crystal, space group, system, theory, remark, result
SrCrF6, Fm-3m, -, r²SCAN+SOC, "doubtful: the run may have ended in a false, metastable or unconverged electronic or spin state", DOS within ~0.2 eV of EF 0.969 states/eV per atom
Zn2PbAs3, Cm, -, HSE06, doubtful: it includes the strain energy of another functional's geometry, formation energy -0.05 eV per atom
CoPd2Ni3GeSi5, Pmm2, -, MACE-MPA-0 (machine-learned potential), -, formation energy -0.39 eV per atom
Sn3Br8, P21/c, -, rVV10, -, average volume per atom 32.2 Å^3/atom
Ge, P43212, "+1% biaxial strain in the (001) plane, other dimensions held", r2SCAN, -, calculated band-gap energy 0.60 eV
Ag2SnSSe2, Cmc21, under +1.12% shear between [010] and [100], r2SCAN, -, calculated band-gap energy 0.24 eV
C4Cl3CoO4Pb, R3, -, LDA+U, -, lowest optical-branch frequency at the BZ center (negative for an imaginary mode) 52.17 1/cm
SrBi2S4, Cmcm, -, HSE06, -, calculated band-gap energy 1.60 eV